Pd3 Pt3 Rh1 (R-3), (10-11)-oriented surface, 11.4 Å thin film
functional: r2SCAN+SOC
remark: doubtful: it includes the strain energy of another functional's geometry
surface energy γ: 2.25 J m⁻²

Cu2 Ni1 Si1 (I-4m2), (100)-oriented surface, 3.6 Å thin film
functional: MACE-MPA-0 (machine-learned potential)
surface energy γ: 1.33 J m⁻²

As1 Ca2 Mg1 Sb1 (Cmc21), (100)-oriented surface, 8.8 Å thin film
functional: PBEsol
surface energy γ: 0.89 J m⁻²

MgAl2GeN4 (I-42m), (100) surface, 6.8 Å film
functional: PBEsol
surface energy γ: 3.59 J m⁻²

Ni3 Sb1 Sn2 (Cmcm), (110)-oriented surface, 17.7 Å thin film
functional: HSEsol
remark: doubtful: it includes the strain energy of another functional's geometry
surface energy γ: 1.46 J m⁻²

Al1 La1 Zn3 (I4mm), (100)-oriented surface, 6.5 Å thin film
functional: vdW-DF-cx
remark: doubtful: it includes the strain energy of another functional's geometry
surface energy γ: 1.58 J m⁻²

Hf1 Po1 (P63/mmc), (10-10)-oriented surface, 9.6 Å thin film
functional: PBEsol
surface energy γ: 0.62 J m⁻²

Pd4 Pt5 Rh1 (P4/mmm), (110)-oriented surface, 3.9 Å thin film
functional: PBEsol
surface energy γ: 2.20 J m⁻²

Co4 Hf5 Pd1 (P4/mmm), (101)-oriented surface, 9.2 Å thin film
functional: LDA
remark: doubtful: it includes the strain energy of another functional's geometry
surface energy γ: 2.54 J m⁻²

Fe2AlSi (P4/mmm), (110) surface, 7.9 Å film
functional: r2SCAN
surface energy γ: 1.95 J m⁻²

C1 Ge5 Si4 (R3m), (11-20)-oriented surface, 5.7 Å thin film
functional: mBEEF
remark: doubtful: it includes the strain energy of another functional's geometry
surface energy γ: 0.90 J m⁻²

Co2 Cu3 Ti3 (P-62m), (10-10)-oriented surface, 5.6 Å thin film
functional: r2SCAN+rVV10
surface energy γ: 2.96 J m⁻²